Computed values

hydroxylated (101) face of α-cristobalite SiO₂ with 4.9 OH nm⁻² present as single silanols, band of the O-C stretch of CH3 bonded to O (mixed with the Hf-O stretch of O bonded to C and Hf; the highest in wavenumber of 3 such; one mode per cell) at the reacting site before the step O-Hf(OMe)3* + H2O → O-Hf(OH)(OMe)2* + MeOH (earlier: Hf(OMe)4 monomer binds at O-H and loses OMe as MeOH), 1.6 nm² cell / r2SCAN+rVV10 (remark: such values missed their lab check in r2SCAN+rVV10) / harmonic wavenumber 1207 cm-1 / harmonic wavenumber with D in place of H 1204 cm-1